Simulation summary

crystal  space group  functional  result
H6MgSr2  No. 164  r2SCAN meta-GGA  ρ 3.15 g/cc; energy above the convex hull of competing phases 4 meV atom⁻¹; cohesive energy of the solid 2.69 eV per atom
As2Na8Te  No. 166  r2SCAN meta-GGA  ρ 2.61 g/cc; energy above the convex hull of competing phases 12 meV atom⁻¹; cohesive energy of the solid 2.21 eV per atom
In2SbTi5  No. 139  r2SCAN+rVV10  ρ 6.77 g/cc; energy above the convex hull of competing phases 6 meV atom⁻¹; cohesive energy of the solid 4.45 eV per atom; N(EF) 0.79 per eV per atom
ZrTi2C2  R-3m  r2SCAN meta-GGA  ρ 5.21 g/cc; energy above the convex hull of competing phases 96 meV atom⁻¹; cohesive energy of the solid 6.86 eV per atom; N(EF) 0.58 per eV per atom